[PBEsol on r2SCAN+rVV10 geometries] free-standing α-PbO2-type (Pbcn) TiO2(001) slab with 6 cation layers, indexed on a 4.5 × 5.5 × 4.9 Å cell, 2×1 cell, with 3 H2O taken up on each face per 50 Å² cell (remark: not checked against measurements; sensitive to the arrangement of H): absolute difference in E_vac between the top and bottom surfaces = 0.00 eV
[r2SCAN ΔSCF on r2SCAN+rVV10 geometries] bare amorphous HfO2 substrate, C atom (in C3H9Si; bonded to 3 H and Si; C-Si 1.85 Å; one of 2 alike) of reacted SiMe3Cl (split into C3H9Si (on O) and Cl (on Hf)), coverage 0.84 per nm² (remark: not checked against measurements; one small patch, and a learned potential made the glass; other products may be lower): C 1s CLS (ref.: C bonded to 3 H and 1 Si in gas-phase TMSCl) = -1.15 eV, initial-state term of the C 1s BE shift, ref. C bonded to 3 H and Si in gaseous SiMe3Cl = -0.05 eV, ΔE_FS, final-state part of the C 1s CLS referenced to C bound to 3 H and Si in gaseous (CH3)3SiCl = -1.10 eV
[RPBE] grain boundary diffusion of B along the Σ7 (321)[-111] symmetric tilt boundary in fcc Rh (remark: the same calculation in r2SCAN missed its lab check): Arrhenius activation energy for diffusion along [-111], including any point-defect formation term = 1.01 eV, Arrhenius activation energy for diffusion along [1-45], including any point-defect formation term = 1.56 eV, activation energy in the easiest direction minus the bulk value = -1.03 eV, ΔQ + E_seg for the direction of lowest activation energy, with ΔQ = Q_gb − Q_bulk = -1.96 eV
[r2SCAN ΔSCF on r2SCAN+rVV10 geometries] pristine C54 TiSi2(001), C atom (in C6H18HfN3; bonded to 3 H and N; C-N 1.45 Å) of reacted HfCp(NMe2)3 (split into C6H18HfN3 (on Si and Ti) and C5H5 (on Ti)), coverage 0.64 per nm² (remark: its lab check passed, but had no case like this; the thin slab distorts; the surface is metastable, as it has a lower form; other products may be lower; the hole is probably overscreened in this small cell; a charge-transfer final state, so the main line may lie higher): C 1s BE (vs. E_F, one-point calibration to experiment) = 286.38 eV
[HSEsol] wurtzite ZnO (P63mc), Ga on Zn's site next to N on O's site, in its lowest form at each charge (remark: not checked against measurements): P_min (q = 0), lowest principal value of the elastic dipole tensor P_ij (P > 0 for expansion) = -0.5 eV, intermediate principal elastic dipole component, charge 0 (sign convention: positive = expansive) = -0.2 eV, maximum eigenvalue of the elastic dipole tensor P_ij for q = 0 (positive = expansive) = -0.1 eV
[harmonic transition-state theory on optB88-vdW//rev-vdW-DF2] H2O* + Cl* → HCl* + OH* over Ir(111) at an Cl precoverage of 7.8 per nm², 1.03 nm² cell (remark: the same calculation in rev-vdW-DF2 missed its lab check on clean surfaces' barriers; the layer rearranges into a higher form than its reference, and a lower one may exist; the barrier may be too high, as the path starts above the reactants' lowest state; the search may have missed a lower arrangement of the layer): log10 k_fwd (s⁻¹ per site, unit coverages) at 200 °C = 1.5, log10 k_fwd (s⁻¹ per site, unit coverages) at 300 °C = 3.6, log10 k_fwd (s⁻¹ per site, unit coverages) at 400 °C = 5.1, log10 of the reverse rate constant in s⁻¹ at 300 °C, per site at unit coverages = 11.0
[rev-vdW-DF2] bare (110)-oriented Mo, band of the N-C stretch of CH3 bonded to N (one mode per cell) at the reacting site after the step NMe2* → NMe* + CH3* (earlier: NMe2 is adsorbed alone), 1.1 nm² cell (remark: the product may have lower forms): mean internuclear distance r of the bonds taking part in the stretch = 1.467 Å
[PBEsol on HSE06 geometries] 4H-SiC, nearest-neighbor As_Si–F_C pair, 4H polytype, charge +1, spin 1/2, on the hexagonal site of Si and the quasi-cubic site of C, about C1 symmetry, nucleus: As with 3 C at 1.96 to 2.00 Å, part of the defect, 3.16 Å from the atom with the most spin (remark: the isotropic part lacks core polarization; in a test radical the isotropic part was over 25% off the all-electron value): Fermi contact hyperfine constant of ⁷⁵As = 861 MHz, ⁷⁵As dipolar hyperfine coupling A_dip (A∥ = A_iso + 2A_dip) = 20.0 MHz